Calculated properties

Formula & Symmetry & Method & Result \\
\hline
ZnGeN$_{2}$ & Pmc2$_{1}$ & DFT-r2SCAN & ΔE$_{f}$ -0.31 eV atom⁻¹ \\
Sc2ZrGe3 & Pnma & DFT-r2SCAN & B$_{0}$ 109 GPa \\